With rev-vdW-DF2 with spin-orbit coupling, we obtain for an untwisted (0°) bilayer of SnS2 atop GaSe with the bottom-to-top stacking sequence AbbA BcA (registry given bottom first, anions in caps, strained to a shared lattice constant a) (remark: not checked against measurements) a valence band maximum relative to the vacuum above (at 0.24 of the way from Γ to K) of -6.100 eV, a share of the valence band maximum on layer 1 from the bottom of 90 %, a share of the valence band maximum on layer 2 from the bottom of 10 %, a conduction band minimum relative to the vacuum above (at M) of -5.527 eV, a share of the conduction band minimum on layer 1 from the bottom of 4 % and a share of the conduction band minimum on layer 2 from the bottom of 96 %.

With r2SCAN with HSE06 band edges, we obtain for a substitutional Mo impurity at the Si site (Mo_Si) in Si2ON2 [Cmc21, No. 36] (remark: less sure for a partly filled d or f shell; the host's gap may be too narrow) a transition level above valence band (-1/-2) of 5.40 eV and a transition level below conduction band (-1/-2) of 1.22 eV.